Computed values

wurtzite gallium(III) nitride (P6₃mc, no. 186), P_N-V_N, net spin moment: 1 μB for charge +2, 0 μB for charge +1; HSE06 + one-dimensional multiphonon theory (remark: one charge is never the lowest (negative U); such values missed their lab check badly, and real capture can be far faster); direct multiphonon-emission cross section for valence-band hole capture at room temperature, q = +1 1.5e-17 cm²; direct multiphonon-emission cross section for valence-band hole capture at 150 K, q = +1 2.3e-18 cm²; direct multiphonon-emission cross section for valence-band hole capture at 450 K, q = +1 3.4e-17 cm²; hole trapping coefficient at room temperature via direct multiphonon emission, trap charge state +1 prior to capture 1.5e-10 cm³/s; thermal activation energy of σp near 300 K, hole capture by the defect in charge state +1 0.06 eV
monoclinic zirconium oxide (P2₁/c, no. 14), La_Zr-Y_Zr, charge -1, spin 1/2, about C1 symmetry, nucleus: Y with 7 O at 2.16 to 2.48 Å, part of the defect, 2.17 Å from the atom with the most spin; DD-PBE0 on HSE06 geometries (remark: this charge is never the stable one; the isotropic part lacks core polarization); A_iso(⁸⁹Y) 7.54 MHz; anisotropic ⁸⁹Y hyperfine parameter b (A∥ = a + 2b) -0.51 MHz
ligand-exchange channel of the gas-phase RhCl₃ + SiH₃N(CH₃)₂ reaction leading to Rh(N(CH₃)₂)Cl₂ + SiH₃Cl; r2SCAN-D4//ωB97X-D3(BJ) (remark: not checked against measurements; a ground state's spin is unsure); enthalpy change of the reaction at 298 K -105.9 kJ/mol
Si monovacancy near the interface between Si₃N₄ and Si(111), 4.6 Å into the Si from interface 1, at a site bonded to 4 Si; hybrid DFT (HSE06) (remark: one site in one model; one charge is only metastable; a nearby site is lower; a lower state of another sort isn't counted; not converged with the cell's size; this method missed its lab check); E(-1/-2) − EV, with EV of Si 1.30 eV; CTL (-1/-2) depth below the Si CBM -0.17 eV; thermodynamic charge-state transition energy (-1/-2) measured from the valence band top of amorphous Si₃N₄ 2.75 eV; (-1/-2) charge transition level below the CBM of amorphous Si₃N₄ 1.69 eV
isolated Mg adatom on single-layer MoSe₂; DFT-PBEsol (remark: the same calculation in r2SCAN+rVV10 missed its lab check on barriers); Ea for hopping along the fast-diffusion direction 0.091 eV
zinc-blende GaP (F-43m), Li on Ga's site, charge -1, spin 1/2, about C3v symmetry, nucleus: Ga with 4 P at 2.33 to 2.38 Å, 6.01 Å from the atom with the most spin, mean of 3 alike; r2SCAN on HSE06 geometries; Voronoi atomic spin population ρ 0.009 electrons
bixbyite indium sesquioxide (Ia3̄, no. 206), Ga_In-N_O, charge +3, spin 1, on the In site with 6 O at a mean 2.19 Å, about C1 symmetry, nucleus: Ga with 4 O at 1.89 to 1.97 Å and 1 N at 2.06 Å, part of the defect, 2.06 Å from the atom with the most spin; hybrid DFT (HSE06) (remark: the ground state is unsure; the isotropic part lacks core polarization); isotropic hf interaction constant a of ⁶⁹Ga 60.5 MHz; ⁶⁹Ga anisotropic hyperfine parameter b (A∥ = a + 2b) 12.9 MHz
As DB (backed by 2 Ga) near the Al₂O₃/GaAs(001) interface (As-terminated GaAs), 0.7 Å into the GaAs from interface 1, the upper As-terminated (001) face of GaAs against Al2O3, total charge -1, reaction: As-H + H in a bond of the channel → bare As + H2; DFT (r2SCAN) (remark: one path at one site in one model; the bonds that change differ from those named; the H2 is bound to the site; an end point may not be fully relaxed; the path dips below its end; not checked against measurements); ΔE = E_final − E_initial 1.08 eV
In-doped Si₃Ge (P-4m2, 3.12% of Ge sites substituted, 3.8×10²⁰ cm⁻³), ordered alloy, neutral dopants in a periodic supercell, undoped r2SCAN lattice parameters, without SOC; LAK on r2SCAN geometries (remark: not checked against measurements); Fermi level position below the valence band maximum 0.170 eV; depth of the Fermi level below the CBM 0.983 eV
alpha-quartz silicon dioxide, Ge_Si-Hf_Si, charge -1, spin 1/2, about C1 symmetry, nucleus: Si with 4 O at 1.59 to 1.64 Å, 3.08 Å from the atom with the most spin; hybrid DFT (HSE06) (remark: a lower, rearranged state exists; the isotropic part lacks core polarization); ²⁹Si isotropic hf coupling (Axx + Ayy + Azz)/3 -18.2 MHz; ²⁹Si dipolar hyperfine coupling T (A∥ = a_iso + 2T) -2.21 MHz
O at the Σ19 (116)[11̄0] symmetric tilt grain boundary in bcc W, 1 solute atom per 0.62 nm²; RPBE (remark: only its sign in r2SCAN was checked against measurements); Rice-Wang ΔW_sep per solute, most favorable free-surface site on either side of the fracture (< 0 embrittling) -1.88 eV
the aqueous oxidation of the Si-H bond of Si(SiH3)3-H (a cluster model of silicon) by HO2⁻, 1 further explicit water, etchant at 1 mol/L, multistep oxidation; PBE0-D3(BJ)/SMD//B3LYP-D4 (remark: this method missed its lab check; in ωB97M-V/SMD it lies below a neighboring minimum, so is no barrier from that side; with so few waters the separated reactants lie too high, so the etchant seems too reactive); G(TS1) − G(separated reactants) for Si–O formation at 25 °C 32.5 kJ/mol
the reactant complex of the gas-phase protolysis Ga(C2H5)3 + CH3CH2OH → Ga(CH3CH2O)(C2H5)2 + C2H6, singlet; PW6B95-D3(BJ)//ωB97X-D3(BJ) (remark: not checked against measurements); ΔH_298 with respect to the isolated reactants -50.1 kJ/mol
amorphous In-Ga-Zn oxide (In:Ga:Zn = 3:1:1), O atom (bonded to 3 In and 1 Ga; 3.90 Å from the defect) at interstitial H (charge +1; as a hydroxyl; nearest metals Zn at 2.3 Å, In at 2.6 Å, In at 2.6 Å, In at 2.6 Å and In at 3.0 Å); DFT (r2SCAN) (remark: not checked against measurements; a learned potential made the glass; the structure isn't a minimum in HSE06; includes a lasting rearrangement of the glass; without the cell's charged background, about 0.2 eV higher per unit of positive charge; with the core hole its sign may differ); O 1s XPS binding energy shift (initial-state approximation) referenced to the mean of all O sites in the defect-free film 0.39 eV; O 1s BE shift (initial state only, same atom, defective minus pristine) 0.13 eV
amorphous InGaO_x (In/Ga = 1/1), In atom (bonded to 6 O; 3.89 Å from the defect) at an O vacancy with one H 2.5 Å away (charge -1; as H on metal; the missing O was bonded to 3 In; the metals nearest to the vacant site are In at 1.6 Å, In at 1.9 Å, In at 2.2 Å, Ga at 3.2 Å and In at 3.5 Å); DFT (r2SCAN) (remark: not checked against measurements; a learned potential made the glass; metals trap two of the electrons, and in HSE06 such forms are almost never as stable as charge +1; without the cell's charged background, about 0.2 eV higher per unit of positive charge; with the core hole its sign may differ); In 1s XPS binding energy shift (initial-state approximation) referenced to the mean of all In sites in the defect-free film -0.09 eV; In 1s BE shift (initial state only, same atom, defective minus pristine) -0.03 eV
c-BN:O (F-43m) with O_N on 6.25% of N sites, 5.3×10²¹ cm⁻³, periodic dopants in charge state q = 0, undoped lattice parameters from r2SCAN, w/o SOC; TASK on r2SCAN geometries (remark: not checked against measurements); spectral weight of the unfolded band at the Fermi surface 70 %; O contribution to the band at the Fermi level 8.5 %; pre-doping band weight on the replaced atom at EF 2.1 %
melt-quenched amorphous InGaZnO₄ (quench rate 3 K/ps), O atom (bonded to 2 Ga and 1 Zn; 3.33 Å from the defect) at interstitial H (charge +1; as a hydroxyl; nearest metals Ga at 2.4 Å, Zn at 2.5 Å, In at 2.6 Å, In at 3.1 Å and Zn at 3.1 Å); DFT (r2SCAN) (remark: not checked against measurements; a learned potential made the glass; without the cell's charged background, about 0.2 eV higher per unit of positive charge; with the core hole its sign may differ); O 1s XPS binding energy shift (initial-state approximation) referenced to the mean of all O sites in the defect-free film 0.84 eV; O 1s BE shift (initial state only, same atom, defective minus pristine) 0.06 eV
amorphous In-Ga-Zn oxide (In:Ga:Zn = 2:2:1), O atom (of a hydroxyl; neighbours In at 2.17 Å (which has 5 O), In at 2.28 Å (6 O); H at 0.970 Å; 0.97 Å from the defect) at interstitial H (charge -1; as a hydroxyl; nearest metals In at 2.6 Å, Ga at 2.7 Å, In at 2.8 Å, Ga at 2.8 Å and In at 2.8 Å); LAK on r2SCAN geometries (remark: such values missed their lab check; a learned potential made the glass; metals trap two of the electrons, and in HSE06 such forms are almost never as stable as charge +1; includes a lasting rearrangement of the glass; the sign means little, as η is near 1); ¹⁷O C_Q -6.92 MHz; quadrupole asymmetry parameter η 0.81
w-aluminum nitride, Co_Al, charge +1, spin 5/2, about C3v symmetry, nucleus: Al with 4 N at 1.89 Å, 4.99 Å from the atom with the most spin; hybrid DFT (HSE06) (remark: the isotropic part lacks core polarization); ²⁷Al isotropic hyperfine coupling constant 0.19 MHz; ²⁷Al dipolar hyperfine coupling b (A∥ = a_iso + 2b) 0.16 MHz
cubic carbon (C) (Fd3̄m, no. 227), substitutional Al on the C site at the Lomer dislocation core, Burgers vector 1/2⟨110⟩, line along ⟨110⟩, glide plane (001), core structure: 5/7 ring, one defect per 10.1 Å of line; HSE06 on r2SCAN geometries (remark: not checked against measurements; the crystal between the cell's cores is strongly sheared); equilibrium charge state q at the dislocation core for EF = E_VBM + Eg/2 -1 e; stable q (bulk site, EF − EV = Eg/2) -1 e; (0/-1) transition level above the bulk valence band maximum for the defect at the dislocation core 1.02 eV; ε(+1/0) − E_VBM in the bulk 0.08 eV; ε(0/-1) − E_VBM in the bulk 0.92 eV
a single Ir adatom at an A step (with a square microfacet) of Ni(111); transition-state theory on r2SCAN+rVV10 with RPBE's prefactor (remark: this method missed its lab check on barriers; the prefactor is assumed, and may be tenfold off; only a scale, as the barrier is under 3 kT); exchange rate per path for step descent at 25 °C 1.3e+12 s⁻¹; exchange rate per path for step descent at 100 °C 1.4e+12 s⁻¹; exchange rate per path for step descent at 250 °C 1.5e+12 s⁻¹; exchange rate per path for step descent at 400 °C 1.6e+12 s⁻¹
cubic platinum dialuminide (PtAl₂) (Fm3̄m, no. 225), freestanding 1.15-nm-diameter nanowire oriented along the [100] direction, 36 atoms/cell, cell formula Al₂₄Pt₁₂, 300 K, I ∥ wire axis; PBEsol + non-self-consistent spin-orbit coupling on rescaled r2SCAN geometries (remark: not checked against measurements; partly reconstructed from the ideal cut); G_ball (ΔEF = -0.2 eV) 5.65 G₀; G_ball (ΔEF = -0.1 eV) 4.41 G₀; G_ball (ΔEF = +0.1 eV) 5.12 G₀; G_ball (ΔEF = +0.2 eV) 5.56 G₀
ordered Hf₀.₅Zr₀.₅O₂ (Pc, no. 7), Nᵢ, total spin moment of 1 μB in the +4 charge state and 0 μB in the +3 charge state, with a metastable structure in the +4 charge state; HISS (remark: one charge is never the lowest (negative U); the host also self-traps holes; such barriers missed their lab check, and real ones can be far lower); hole capture barrier Eb (classical, CCD, initial charge state q = +3) 0.09 eV
O-doped GaAlAs₂ (P-4m2, 1.56% of As sites substituted, 3.4×10²⁰ cm⁻³), ordered alloy, periodic array of neutral dopants, at the undoped r2SCAN lattice, site symmetry mm2, no spin-orbit coupling; LAK on r2SCAN geometries (remark: not checked against measurements; another form is close in energy, and other methods may prefer it); calculated mean energy of the second-lowest majority-spin impurity band in the gap above the valence band edge 1.53 eV; calculated bottom of the second-lowest in-gap impurity band in the majority-spin channel, referenced to the valence band maximum 1.43 eV; calculated maximum energy of the second-lowest majority-spin in-gap impurity band above the VBM 1.69 eV; filling of the second-lowest majority-spin impurity band in the gap 0.0 %; O weight of the second-lowest majority-spin in-gap impurity band 4 %; contribution from atoms neighbouring the O impurity to the second-lowest-lying majority-spin defect band in the gap 48 %